Calculations on Pt on C's site in C (Fd-3m) (charge -2, spin 1, about C3v symmetry) with PBEsol on HSE06 geometries (remark: the ground state is unsure) yield a net spin on all the C atoms of 1.46 electrons and a net spin on all the Pt atoms of 0.54 electrons.